Computed values

Crystal  Symmetry  Method  Hole mass (at 4° from a) [m_e]  Hole mass (along b) [m_e]  Hole mass (at 4° from the normal to the ab plane) [m_e]
CaLaCoFeO6  Pc  r²SCAN+U  0.44  0.56  1.1